First-principles data

We ran LAK on r²SCAN geometries on an In atom (bonded to 6 O at 2.08 to 2.62 Å) in a-InGaZnO4 model prepared by cooling at 270 K/ps (pristine structure from quench run 2) (remark: such values missed their lab check, which had only other elements; a learned potential made the glass) and found that its ¹¹⁵In quadrupolar coupling constant C_Q is -270 MHz.
We ran r²SCAN on an In atom (bonded to 5 O at 2.01 to 2.26 Å) in amorphous In-Ga oxide (In:Ga = 1:2) (defect-free, quenched sample 2) (remark: such values missed their lab check, which had only other elements; a learned potential made the glass) and found that its ¹¹⁵In quadrupolar coupling constant C_Q is -410 MHz and its electric-field-gradient (EFG) asymmetry η is 0.43.